Rb4IrO4 in I4/m, (100) surface, 12.2 Å film
functional: LDA
remark: not the ground state
highest spin moment of any atom: 1.534 μB